[r²SCAN] RuNb7Si8O32 (I-42m): volume = 10.7 Å³ per atom
[HSE06] Ba3Ta2O7 (I4/mmm): volume = 14.9 Å³ per atom
[r²SCAN] CaAu10Zn2 (Fmmm): volume = 18.4 Å³ per atom
[r2SCAN+rVV10] Hg3Te2Se (Cc): volume = 32.7 Å³ per atom
[r²SCAN] hexagonal Laves phase ZrAl2: volume = 17.6 Å³ per atom
[r²SCAN] Hg16Cd15AuO16Se16 (P1): volume = 21.4 Å³ per atom
[r²SCAN] BaAgIn4 (Cmcm): volume = 27.2 Å³ per atom
[r²SCAN] GaAl7O12 (R-3): volume = 8.6 Å³ per atom
[r2SCAN+rVV10] HgZn4Se5 (I-4): volume = 23.6 Å³ per atom
[r²SCAN] InGa2AlO6 (Cm): volume = 11.1 Å³ per atom
[r2SCAN+U] NbVO4 (P2_1/c): volume = 10.8 Å³ per atom
[r2SCAN+rVV10] Ba3ZnO4 (I4/mcm): volume = 18.4 Å³ per atom